DFT results

Compound, Space group, System, Functional, Remark, Result
(1 0 0) orthorhombic CoScH3 surface, "Cmcm, orthorhombic", 5.2 Å thick, HSE, -, DOS near EF (about ±0.2 eV) 0.089 states/eV per atom; degree of spin polarisation around EF 77.81 %; maximum site-projected spin moment 1.694 μ_B
tetragonal InPd4Y5, "P4/mmm, tetragonal", -, rMS-RPBEl, -, DOS near EF (about ±0.2 eV) 0.553 states/eV per atom
(1 1 0) tetragonal Al4Co5W surface, "P4/mmm, tetragonal", 7.8 Å thick, r²SCAN, -, DOS near EF (about ±0.2 eV) 0.695 states/eV per atom
(0 1 0) orthorhombic AlGaInSb3 surface, "Amm2, orthorhombic", 8.7 Å thick, GGA-PBEsol, -, DOS near EF (about ±0.2 eV) 0.343 states/eV per atom
(1 1 0) tetragonal NbTiCN surface, "I41md, tetragonal", 7.7 Å thick, r²SCAN+SOC, -, DOS near EF (about ±0.2 eV) 0.396 states/eV per atom
monoclinic Co5Cr, "Cm, monoclinic", -, GGA-PBEsol, doubtful, DOS near EF (about ±0.2 eV) 1.162 states/eV per atom; degree of spin polarisation around EF -9.99 %; maximum site-projected spin moment 1.210 μ_B
(1 0 0) tetragonal TaTi surface, "P4/nmm, tetragonal", 14.7 Å thick, SG4, -, DOS near EF (about ±0.2 eV) 1.612 states/eV per atom
(1 0 0) tetragonal Zn5Au2Co surface, "I4/mmm, tetragonal", 9.8 Å thick, HSE, -, DOS near EF (about ±0.2 eV) 0.247 states/eV per atom
rhombohedral Mo2W2Ta, "R-3m, rhombohedral", -, r²SCAN+SOC, -, DOS near EF (about ±0.2 eV) 0.397 states/eV per atom
ZnAgHf, -, "(10-10)-oriented film, thickness ≈ 13 Å, indices referred to the ordered cell, Au substituted for the outermost Ag", BEEF-vdW, -, DOS near EF (about ±0.2 eV) 0.652 states/eV per atom
(1 1 0) monoclinic VZr2N2 surface, "C2/m, monoclinic", 8.2 Å thick, BEEF-vdW, -, DOS near EF (about ±0.2 eV) 0.647 states/eV per atom
(1 1 0) cubic AlPdCoSc surface, "F-43m, cubic", 4.3 Å thick, GGA-PBEsol, -, DOS near EF (about ±0.2 eV) 0.664 states/eV per atom; maximum site-projected spin moment 0.000 μ_B
(11-20) trigonal NiCo2Si3 surface, "P-3m1, trigonal", 7.8 Å thick, AM05, -, DOS near EF (about ±0.2 eV) 0.679 states/eV per atom
(0001) rhombohedral In2Au2Ni3 surface, "R-3m, rhombohedral", 13.3 Å thick, HSE, -, DOS near EF (about ±0.2 eV) 0.371 states/eV per atom
(0 1 0) orthorhombic Au3Pd2La3 surface, "Cmcm, orthorhombic", 10.5 Å thick, HISS, -, DOS near EF (about ±0.2 eV) 0.620 states/eV per atom
tetragonal AlRu2Ta3, "P4/mmm, tetragonal", -, HSE, -, DOS near EF (about ±0.2 eV) 0.420 states/eV per atom